Computed values

We ran SCAN on a two-dimensional (2D) nanosheet of BiI$_3$ in P$\bar{3}$1m (1-layer) and found that its conduction band minimum below the vacuum level is 3.97 eV.
We ran r2SCAN meta-GGA on a (11$\bar{2}$0) slab of LiGaTe$_2$ (thickness ≈ 11 Å, indices referred to the ordered cell, S substituted for the outermost Te) and found that its conduction band minimum below the vacuum level is 4.24 eV.